Computed values

zinc-blende GeSi in F$\bar{4}$3m, Au$_{\mathrm{Si}}$ defect, ordered model, charge -1 by DFT-HSE06 (remark: rough, as its electronic state depends on the k-points; the force constants are rough) → on-site force constant of Au along the softest direction 7.1 eV/Å², middle eigenvalue of the on-site force-constant matrix of Au 11.5 eV/Å², Au self-force constant along the stiffest principal axis 11.6 eV/Å²